Au3PtGa4 [P4/mmm, No. 123]; optB88-vdW; density of states within about 0.2 eV of the Fermi level 0.312 states/eV per atom